Task: estimate the PBEsol on rescaled r2SCAN geometries result for (100) cleavage through a layer of substitutional Li on Cu sites in copper (space group Fm-3m) (3.92 Li atoms/nm² (1 per 4 primitive surface cells), charge-neutral supercell, cleaved between atomic layers 1.79 Å apart) (remark: not checked against measurements).
Answer: Griffith work of fracture after relaxation (both fracture surfaces together) 3.24 J m-2

Q: What does r²SCAN give for cleavage on the (111) plane of TiO2 (space group P42/mnm) (rutile-type structure, with a stepped cut in a cell of 5.46 × 10.69 Å at 102°) (remark: not checked against measurements; may depend on the slab's thickness; the clean faces are a reconstruction, which may need heat to form)?
A: The relaxed work of separation W_sep for the lowest-energy structure found with r2SCAN (both surfaces combined) is 2.43 J m-2.

Q: What does PBEsol on rescaled r2SCAN geometries give for brittle cleavage parallel to the (011) crystallographic plane of titanium disilicide (space group Cmcm) (C49 structure, lattice parameters ordered a < c < b, corrugated separation plane with 0.40 Å interdigitation, Si on top on both faces) (remark: not checked against measurements)?
A: The relaxed work of separation W_sep in the 1×1 surface cell (both surfaces combined) is 3.76 J m-2.

Task: estimate the PBEsol on rescaled r2SCAN geometries result for (111) cleavage through a layer of substitutional Te on Ir sites in iridium (space group Fm-3m) (3.91 Te atoms/nm² (1 per 4 primitive surface cells), charge-neutral supercell, cleaved between atomic layers 2.22 Å apart) (remark: not checked against measurements).
Answer: Griffith work of fracture after relaxation (both fracture surfaces together) 3.41 J m-2

Q: What does r²SCAN give for cleavage on the (111) plane of CoAl (space group Pm-3m) (with a stepped cut in a cell of 3.99 × 6.91 Å) (remark: not checked against measurements)?
A: The relaxed work of separation W_sep for the lowest-energy structure found with r2SCAN (both surfaces combined) is 5.93 J m-2.

Q: What does RPBE on rescaled r2SCAN geometries give for brittle cleavage parallel to the (001) crystallographic plane of AuCu (space group P4/mmm) (CuAu-type (L1_0), complementary Cu and Au terminations, layers 1.79 Å apart before cleavage) (remark: not checked against measurements)?
A: The relaxed work of separation W_sep in the 1×1 surface cell (both surfaces combined) is 1.936 J m-2, the unrelaxed work of separation (both surfaces combined) is 1.97 J m-2 and the maximum traction under rigid separation (estimated at the r2SCAN peak-traction opening) is 14.6 GPa.

Q: What does RPBE on rescaled r2SCAN geometries give for brittle cleavage parallel to the (10-10) crystallographic plane of tantalum mononitride (space group P-62m) (ε-phase structure, with a stepped cut in a cell of 2.91 × 10.40 Å) (remark: not checked against measurements; may be of another magnetic state; may depend on the slab's thickness)?
A: The relaxed work of separation W_sep for the lowest-energy structure found with r2SCAN (both surfaces combined) is 5.16 J m-2.